TiNbMoIr in F-43m, #216 / HSE06 hybrid DFT / B0: 250 GPa
Lu2Cu2S2TeSe in Cm, #8 / MACE-MPA-0 (machine-learned potential) / B0: 49 GPa
Ni2Ga2Ge in P-3m1, #164 / SevenNet-0 (machine-learned potential) / B0: 127 GPa
TaPt3 in Pm-3m / HSE06 hybrid DFT / B0: 288 GPa
MoInO4 in Cmmm / HSE06 hybrid DFT / B0: 213 GPa
Ac4SeS3Cl4 in P-43m, #215 / GGA-PBEsol / B0: 59 GPa
HfNbC2 in Pmmn / GGA-PBEsol / B0: 285 GPa
ZrW2S2Se4 in P-3m1, #164 / optB88-vdW / B0: 40 GPa